First-principles data

We ran PBEsol on CdZn2S2Se (Imm2) and found that its density is 4.877 g/cm³, its mean distance to the nearest neighbour is 2.375 Å, its lattice constant a is 3.924 Å, its lattice constant b is 11.95 Å, its lattice constant c is 5.611 Å and its mean distance from the Cd site to its 4 nearest neighbours is 2.566 Å.
We ran r2SCAN on orthorhombic TiHfSe4 (Imma, orthorhombic) and found that its density is 6.184 g/cm³, its mean distance to the nearest neighbour is 2.594 Å, its lattice constant a is 7.335 Å, its lattice constant b is 7.555 Å, its lattice constant c is 10.51 Å and its mean distance from the Hf site to its 6 nearest neighbours is 2.656 Å.
We ran rev-vdW-DF2 on orthorhombic NiCuO4 (Amm2, orthorhombic) and found that its density is 5.606 g/cm³, its mean distance to the nearest neighbour is 1.898 Å, its lattice constant a is 3.941 Å, its lattice constant b is 2.834 Å, its lattice constant c is 9.878 Å and its mean distance from the Ni site to its 6 nearest neighbours is 1.926 Å.
We ran r2SCAN on trigonal Al2BP3 (P3m1, trigonal) and found that its density is 2.486 g/cm³, its mean distance to the nearest neighbour is 2.175 Å, its lattice constant a is 3.637 Å, its lattice constant c is 18.39 Å and its mean distance from the P site to its first shell of neighbours is 2.241 Å.
When monoclinic YLuSi2O7 (C2/m, monoclinic) is calculated with PBE, the density is 5.021 g/cm³, the mean distance to the nearest neighbour is 1.750 Å, the lattice constant a is 10.51 Å, the lattice constant b is 8.954 Å, the lattice constant c is 6.844 Å and the β of the conventional cell is 117.5 °.
When cubic Sr2CaMoO6 (Fm-3m, cubic) is calculated with r2SCAN, the density is 4.791 g/cm³, the mean distance to the nearest neighbour is 2.144 Å, the lattice constant a is 8.265 Å and the mean distance from the Sr site to its 12 nearest neighbours is 2.926 Å.
We ran PBEsol on TiTaGe2 (Pmm2) and found that its density is 9.659 g/cm³, its mean distance to the nearest neighbour is 2.706 Å, its lattice constant a is 2.973 Å, its lattice constant b is 4.212 Å, its lattice constant c is 5.135 Å and its mean distance from the Ge site to its 12 nearest neighbours is 2.842 Å.
We ran PBE on orthorhombic SrPbHf2O6 (Pmm2, orthorhombic) and found that its density is 8.634 g/cm³, its mean distance to the nearest neighbour is 2.168 Å, its lattice constant a is 4.141 Å, its lattice constant b is 8.300 Å, its lattice constant c is 4.185 Å and its mean distance from the Hf site to its 6 nearest neighbours is 2.086 Å.